Computed values

Task: estimate the r2SCAN meta-GGA result for Hg₃GeF₆ (space group Cmmm, #65).
Answer: computed Kane parameter E_p for the transition across the lowest direct bandgap 4.59 eV